Computed values

r2SCAN on HSE06 geometries gives the complex formed by a nitrogen interstitial and a nitrogen interstitial (Nᵢ–Nᵢ) in 2H-AlN (charge +1, spin 1/2, about C1 symmetry, nucleus: Al with 4 N at 1.87 to 1.88 Å, 2.76 Å from the atom with the most spin) an aluminum-27 nuclear quadrupole coupling eQV_zz/h of 4.75 MHz and a spin-up minus spin-down electron count in the atom's Voronoi cell of 0.011 electrons.